Simulation summary

Formula  Space group  Case  Theory  Remark  Result
Bi2Se2Te  Pm  -  rVV10  -  G_Hill 19.82 GPa; E_VRH 50.11 GPa; polycrystalline Poisson's ratio ν (Hill average) 0.264
Ta5WMo6  Immm  -  HSEsol  -  DOS near EF (about ±0.4 eV) 0.495 states/eV per atom
HfAuCuIn  F-43m  -  vdW-DF3-opt2  doubtful  ⟨vF⟩ 6.974 10⁵ m/s
Cu5S  C2/m  -  DFT-HSE06  doubtful: it relaxed to a cell whose proportions differ from the given one's by over 8%  DOS near EF (about ±0.2 eV) 0.202 states/eV per atom
Hf6PtSn  P-3  +4.5% biaxial strain in the (0001) plane  DFT-PBEsol  -  DOS near EF (about ±0.4 eV) 0.868 states/eV per atom; energy difference ΔE with respect to the unstrained lattice 50.33 meV atom⁻¹; mean in-plane stress (negative in compression) 8.439 GPa
La3Y5ScGa6  F222  -  DFT-PBEsol  -  formation energy -0.45 eV atom⁻¹
Ni5AlSe2  I4/mmm  -  rev-vdW-DF2  -  formation energy -0.42 eV atom⁻¹
YPtAlGe  Cmcm  biaxial ε∥ = -4.5%, (001) plane  DFT-PBEsol  -  atomic volume 18.1 Å³ per atom